When the wet-etch intermediate for breaking the Ti-N bond of Ti(OH)₃-NHTi(OH)₃ (cluster model for the oxidised surface of Ti nitride) with aqueous HF (3 further explicit waters, etchant at 1 mol/L, a path on which the metal first binds the new group; at this point: with the bond whole and a new group other than water on the metal) is calculated with B3LYP-D4/C-PCM, the angle between the newly bound group and the leaving group at the reaction center is 145 °.

When the third intermediate in the aqueous cleavage of the Si-O bond of Si(OH)3-OGa(OH)2(H2O) (a cluster model of a silicate of Ga) by HF with H3O⁺ (3 further explicit waters, etchant at 1 mol/L, its parts already together, associative path; at this point: adduct) is calculated with B3LYP-D4/C-PCM, the angle between the newly bound group and the leaving group at the reaction center is 90 °.